Calculated properties

LaRhIn5 (P4/mmm, No. 123) was studied in r2SCAN meta-GGA, where its imaginary part of the interband dielectric function at 0.5 eV equals 39, its imaginary part of the interband dielectric function at 0.75 eV equals 35, its imaginary part of the interband dielectric function at 1 eV equals 28, its imaginary part of the interband dielectric function at 1.25 eV equals 28, its imaginary part of the interband dielectric function at 1.5 eV equals 27 and its imaginary part of the interband dielectric function at 2 eV equals 25. KCu6P2 (P4/mmm, No. 123) was studied in r2SCAN meta-GGA, where its imaginary part of the interband dielectric function at 0.5 eV equals 8.4, its imaginary part of the interband dielectric function at 0.75 eV equals 6.9, its imaginary part of the interband dielectric function at 1 eV equals 5.2, its imaginary part of the interband dielectric function at 1.25 eV equals 6.4, its imaginary part of the interband dielectric function at 1.5 eV equals 8.0 and its imaginary part of the interband dielectric function at 2 eV equals 9.8. ScCu3 (Pm-3n, No. 223) was studied in r2SCAN meta-GGA, where its imaginary part of the interband dielectric function at 3 eV equals 11 and its imaginary part of the interband dielectric function at 5 eV equals 11. Within r2SCAN meta-GGA, La2Co2Sn2C (C2/m, No. 12) is found to have an imaginary part of the interband dielectric function at 3 eV of 12 and an imaginary part of the interband dielectric function at 5 eV of 9.4. Within r2SCAN meta-GGA, Ni2GaAs (P21/c) is found to have an imaginary part of the interband dielectric function at 3 eV of 15 and an imaginary part of the interband dielectric function at 5 eV of 12. Within r2SCAN meta-GGA, Ni2PdSb6 (P-31m, No. 162) is found to have an imaginary part of the interband dielectric function at 0.5 eV of 38, an imaginary part of the interband dielectric function at 0.75 eV of 46, an imaginary part of the interband dielectric function at 1 eV of 47, an imaginary part of the interband dielectric function at 1.25 eV of 46, an imaginary part of the interband dielectric function at 1.5 eV of 44 and an imaginary part of the interband dielectric function at 2 eV of 37. Within r2SCAN meta-GGA, Zr5BiP2 (I4/mcm, No. 140) is found to have an imaginary part of the interband dielectric function at 3 eV of 11 and an imaginary part of the interband dielectric function at 5 eV of 11. MgPdAl (Pnma, No. 62) was studied in r2SCAN meta-GGA, where its imaginary part of the interband dielectric function at 0.5 eV equals 88, its imaginary part of the interband dielectric function at 0.75 eV equals 68, its imaginary part of the interband dielectric function at 1 eV equals 36, its imaginary part of the interband dielectric function at 1.25 eV equals 26, its imaginary part of the interband dielectric function at 1.5 eV equals 21 and its imaginary part of the interband dielectric function at 2 eV equals 13.